Task: estimate the r2SCAN result for Mg at the symmetric [12̄10] tilt grain boundary with (101̄1) boundary plane in hcp Ru (solute at its minimum-energy site, area per solute 0.66 nm²).
Answer: d_min(Mg-Ru) at the Mg solute 2.65 Å, q_Bader of the Mg solute 1.60 e and Voronoi cell volume of the Mg solute 14.8 Å³